Within LDA, Ge3N2P2 (P21/m) is found to have a formation energy from the elements of 0.03 eV atom⁻¹.
HfTiMoN3 (P3m1) was studied in PET-OMAD-S (machine-learned potential), where its formation energy from the elements equals -1.37 eV atom⁻¹.
Within PBE, Sb2PAs (R3m) is found to have a formation energy from the elements of 0.19 eV atom⁻¹.
MgCd5O6 (P3m1) was studied in BLYP (remark: doubtful: it includes the strain energy of another functional's geometry), where its formation energy from the elements equals -1.45 eV atom⁻¹.